DFT results

In-Ga-O in the amorphous phase (In:Ga at. ratio 1:2), O atom (bonded to 3 Ga; 2.62 Å from the defect) at an O vacancy holding one H (charge -1; as H on metal; the missing O was bonded to 1 In and 2 Ga; nearest metals Ga at 1.6 Å, In at 1.7 Å, Ga at 2.1 Å, Ga at 3.2 Å and Ga at 3.8 Å) | r2SCAN meta-GGA (remark: such values missed their lab check; a learned potential made the glass; metals trap two of the electrons, and in HSE06 such forms are almost never as stable as charge +1) | quadrupole coupling C_Q of ¹⁷O 4.59 MHz | field-gradient asymmetry η 0.46
amorphous mixed oxide of indium, gallium and zinc in the atomic proportions 1:4:1, O atom (bonded to 1 In and 3 Zn; 3.62 Å from the defect) at interstitial H (charge -1; as H on metal; nearest metals Ga at 1.6 Å, Zn at 2.4 Å, Ga at 2.8 Å, Zn at 2.9 Å and Ga at 3.0 Å) | HSE06 on r2SCAN geometries (remark: such values missed their lab check; a learned potential made the glass; usually not the lowest form at this charge) | quadrupole coupling C_Q of ¹⁷O 2.24 MHz
amorphous mixed oxide of indium, gallium and zinc in the atomic proportions 3:2:1, O atom (bonded to 1 In, 1 Ga and 1 Zn at 1.85 to 2.17 Å), quenched structure 6, no defects | LAK on r2SCAN geometries (remark: such values missed their lab check; a learned potential made the glass) | quadrupole coupling C_Q of ¹⁷O 4.58 MHz
amorphous In-Zn oxide (In:Zn = 1:2), O atom (bonded to 2 In and 2 Zn; 3.92 Å from the defect) at an O vacancy holding one H (charge +1; as H on metal; the missing O was bonded to 2 In and 2 Zn; nearest metals Zn at 1.9 Å, In at 2.0 Å, Zn at 2.3 Å, In at 2.4 Å and Zn at 3.3 Å) | r2SCAN meta-GGA (remark: such values missed their lab check; a learned potential made the glass) | quadrupole coupling C_Q of ¹⁷O -1.39 MHz | field-gradient asymmetry η 0.26